First-principles data

With DFT (r2SCAN), we obtain for C15 YPt2 a calculated band gap of 0.0 eV. When YPt2 (Fd-3m) is measured, the band gap is 0 eV (C15, a metal, no gap).